Calculated properties

formula & case & functional & mixing energy relative to isostructural SiP and SiAs sheets [meV per atom] \\
\hline
Si$_{3}$AsP$_{2}$ & isolated sheet & DFT (PBEsol) & 4.475 \\